Calculated properties

SrRh3B2 (11-21) surface (P6/mmm) | DFT (PBE) | surface energy σ 1.48 J/m2
Ba4Pd11Cd2H2 (R-3m), (0001) surface | DFT (r2SCAN) | surface energy σ 0.34 J/m2
RbAu4Sn5 (310) surface (I-4) | DFT (r2SCAN) (remark: perhaps lowered by a distortion) | surface energy σ 0.39 J/m2
La4NiN (100) surface (C2/m), ISPIN = 1 | DFT (r2SCAN) | surface energy σ 0.70 J/m2
HfPoSe (Pnma), (001) surface | DFT (r2SCAN) | surface energy σ 0.04 J/m2
CsSrAl5Sn (001) surface (P4/nmm) | r2SCAN+rVV10 | surface energy σ 0.13 J/m2
samarium cobaltite perovskite (010) surface, ISPIN = 1 | DFT (r2SCAN) | surface energy σ 1.71 J/m2
Ba2BiSb2 (011) surface (Immm) | DFT (PBE) | surface energy σ 0.32 J/m2